Computed values

CaGeN (#129), +1% uniaxial strain along [001] by r2SCAN → density of states within about 0.2 eV of the Fermi energy 0.166 states/eV per atom, E(ε) − E(0) 1.331 meV/atom, longitudinal stress in uniaxial tension (+) or compression (−) 2.633 GPa
Sb₂S₂Te (#160) by rev-vdW-DF2 → CBM effective mass 0.41 m0
titanium tin selenide (TiSn₂Se₆) (#12), on the lattice of ZrSn2Se6 by LDA → density of states within about 0.2 eV of the Fermi energy 0.345 states/eV per atom
iridium cobalt silicide (IrCoSi₂) (#4) by MACE-MPA-0 (machine-learned potential) → cell volume per atom 12.1 Å³ per atom